Simulation summary

rev-vdW-DF2//r2SCAN+rVV10 predicts that the reaction SnCl* + F* + SiCl4(g) → SnCl2* + SiFCl3(g) at a top Sn atom (originally bonded to 6 F) on SnF4(001) (1.65 nm² cell) (remark: not checked against measurements; a state may be metastable) has a reaction energy of the ligand uptake step of -0.16 eV.

B2GP-PLYP-D3(BJ)//ωB97X-D3(BJ) gives the gas-phase dissociation GaMe2(acac) → GaMe(acac) + CH3 (acac: acetylacetonato) (remark: not checked against measurements) a BDE at 0 K of 3.34 eV.

PBEsol (partly with r2SCAN force constants) + T-matrix and Boltzmann transport gives a Fe_Sn center in tetragonal rutile tin(IV) oxide (q = +1, S = 3/2, without phonon–carrier scattering, n_def = 1×10²⁰ cm⁻³) (remark: the same calculation in r2SCAN missed its lab check on dopants that give free carriers; leaves out scattering by the defect's spin or reorientation; the change in the bonds probably reaches beyond the atoms calculated; sensitive to a small gap between the defect's levels) a mean rate of pure mass-difference scattering of phonons by defects at 1.5 THz of 0.25 ns⁻¹, a mean rate of pure mass-difference scattering of phonons by defects at 2 THz of 0.89 ns⁻¹, a mean rate of pure mass-difference scattering of phonons by defects at 3 THz of 6.9 ns⁻¹, a mean rate of pure mass-difference scattering of phonons by defects at 4 THz of 27 ns⁻¹, a mean rate of pure mass-difference scattering of phonons by defects at 6 THz of 30 ns⁻¹ and a mean rate of pure mass-difference scattering of phonons by defects at 8 THz of 55 ns⁻¹.

ωB97M-V//ωB97X-D3(BJ) predicts that the gas-phase dissociation AsH2Et⁺ → AsH2 + C2H5⁺ (remark: not checked against measurements) has a dissociation energy (T = 0 K) of 1.75 eV.

r2SCAN on r2SCAN+rVV10 geometries gives intact adsorbed tBuNH2 on clean CoSi2(111) with the surface stacking sequence Si/Co/Si (at a coverage of 0.91/nm²) a post-adsorption work function φ of 3.91 eV.

r2SCAN+rVV10 gives the band of the Mo-Cl stretch of Cl bonded to Mo (mixed with the wag of NH2 bonded to Si; 2 modes per cell) at the reacting site after the step N-H* + MoO2Cl2 → N-MoO2Cl* + HCl on (NH2 + H)/Si(100)-(2×1) with one pair on every dimer and all pairs oriented alike along the row (1.2 nm² supercell) (remark: the product may have lower forms) a ν̃_harm of the band's lowest-wavenumber component of 415 cm-1, a position of the band's highest-lying mode in the harmonic approximation of 432 cm-1, a harmonic IR band position for out-of-plane polarization of 426 cm-1 and an ω_harm (E ∥ surface) of 420 cm-1.

RPBE//r2SCAN+rVV10 predicts that the reaction CH3* + H* → CH4(g) (recombinative desorption) at an adatom and the nearest rest atom (Si-CH3 and Ge-H) on otherwise clean silicon(111)-2×2 with adatoms (surface cell area 1.54 nm²) (remark: not checked against measurements) has a reaction energy to the separated products of 0.59 eV, a reaction energy with products still adsorbed of 0.63 eV and a ΔE_des of the gaseous product of -0.04 eV.

r2SCAN+rVV10//rev-vdW-DF2 predicts that *CH3C(O)NCH → *CH3C(O)NC + *H over Cu(111) (remark: the same calculation in rev-vdW-DF2 missed its lab check) has an activation energy from the adsorbed reactant of 0.87 eV.

r2SCAN+rVV10//rev-vdW-DF2 gives the decomposition Ti(CH3)Cl3* → Ti(CH2)Cl3* + H* over Al-terminated γ-TiAl(110) (remark: the same calculation in rev-vdW-DF2 missed its lab check; the slab's lower magnetic state isn't used) an activation energy from the adsorbed reactant of 1.47 eV and a TS energy vs. gas-phase reactant of -1.04 eV.

ωB97M-V/SMD//B3LYP-D4 with 12 explicit outer waters gives the reaction [CeCl(H2O)7]³⁺ + Cl⁻ ⇌ [CeCl2(H2O)6]²⁺ + H2O in aqueous solution (remark: this method missed its lab check; the method's mean absolute error on like measurements is 1.8 log units) a lg K for complex formation at 25 °C of -1.6 and a standard reaction free energy ΔG° at 25 °C of 9.2 kJ mol⁻¹.

HSE06 on r2SCAN geometries predicts that a Zn atom (bonded to 4 O; 3.47 Å from the defect) (the higher in coupling of 2 such) at an O vacancy (charge +2; the missing O was bonded to 4 Zn; nearest metals Zn at 2.1 Å, Zn at 2.3 Å, Zn at 2.3 Å, Zn at 2.4 Å and Zn at 2.9 Å) in a-Ga-Zn-O (cation ratio Ga:Zn = 1:5) (remark: such values missed their lab check; a learned potential made the glass) has a ⁶⁷Zn NQCC (C_Q) of 20.8 MHz.

LDA predicts that halite-type AlN with scandium replacing 16.7% of the host cations (fully relaxed, single Al40Sc8N48 SQS) (remark: the same calculation in r2SCAN+rVV10 missed its lab check) has an energy difference from the wurtzite phase, E − E_wurtzite of 89.7 meV per formula unit.

r²SCAN gives Si on N's site at the I2 stacking fault on (0001) in indium mononitride (InN) (P63mc, #186) (charge state -1) (remark: not checked against measurements) a dopant segregation energy at the site closest to the fault plane, taken from the side of the polar fault with the lower dopant energy, negative values meaning segregation is favored of -0.089 eV.

r²SCAN gives Cu on Ni's site in amorphous Ni55W45 (mean over sites) (remark: not checked against measurements; a learned potential made the glass) a ΔE_sub, reference: bulk Cu, bulk Ni of 0.51 eV.

ωB97M-V without VV10//ωB97X-D3(BJ) predicts that gaseous AlCl2(NEtMe) (name: dichloro(ethylmethylamido)aluminium) (remark: not checked against measurements) has an average static electronic dipole polarizability of 14.5 Å3.

r2SCAN+rVV10//rev-vdW-DF2 predicts that SiHI3 adsorbed on Si-terminated NiSi2(111) (remark: the same calculation in rev-vdW-DF2 missed its lab check) has an Ead (negative = bound) of -0.69 eV and a formation energy relative to HI(g), SiH4(g) and H2(g) of -2.79 eV.